Simulation summary

CuI₂, two-dimensional structure
functional: vdW-DF-C09
mean density of states in a window of roughly ±0.2 eV centred on EF: 0.744 states/eV per atom

SnSi₃C₂Ge₂ in Cm, uniaxial [001] strain of -2%
functional: PBE
mean density of states in a window of roughly ±0.2 eV centred on EF: 0.079 states/eV per atom

IrPt3Ge2Si2 in Pm
functional: rev-vdW-DF2
mean density of states in a window of roughly ±0.2 eV centred on EF: 0.283 states/eV per atom

Fe₃Co₂Ni in P4/mmm
functional: RPBE
mean density of states in a window of roughly ±0.2 eV centred on EF: 0.852 states/eV per atom
spin polarization near EF: -70.29 %
maximum site-projected spin moment: 2.813 μB

AuIn₄ in Ccce, applied [001]–[010] shear of +4.5%
functional: PW91
mean density of states in a window of roughly ±0.2 eV centred on EF: 0.391 states/eV per atom

Hf₂CoNi₃Si₄ in C222
functional: PBE
mean density of states in a window of roughly ±0.2 eV centred on EF: 0.518 states/eV per atom
spin polarization near EF: 1.25 %
maximum site-projected spin moment: 0.601 μB

LiCd₂ in P6/mmm
functional: PBEsol
mean density of states in a window of roughly ±0.2 eV centred on EF: 0.289 states/eV per atom
⟨vF⟩: 10.41 10⁵ m/s

rutile-type WO₂
functional: PBEsol+U
mean density of states in a window of roughly ±0.2 eV centred on EF: 0.250 states/eV per atom

ZnTlGe in P63mc, on the lattice of LiTlGe
functional: r²SCAN
mean density of states in a window of roughly ±0.2 eV centred on EF: 0.390 states/eV per atom

NbSe₂, two-dimensional structure
functional: PBE
mean density of states in a window of roughly ±0.2 eV centred on EF: 0.877 states/eV per atom

CsLaSi4 in Pmmm
functional: SCAN
mean density of states in a window of roughly ±0.2 eV centred on EF: 0.282 states/eV per atom

PdGe in F-43m
functional: SCAN
mean density of states in a window of roughly ±0.2 eV centred on EF: 0.465 states/eV per atom
⟨vF⟩: 9.157 10⁵ m/s